an O vacancy with added 2 F near the interface of amorphous SiO2 on amorphous InGaZnO4, 0.8 Å into the amorphous InGaZnO4 from interface 1 by HSE (remark: one site in one model; shallow levels aren't counted; includes a wider rearrangement of the stack) -> stable charge state q at E<sub>F</sub> = E<sub>V</sub> (amorphous InGaZnO<sub>4</sub>) 2 e, stable charge state with the Fermi level at the conduction band minimum of a-InGaZnO<sub>4</sub> 0.00 e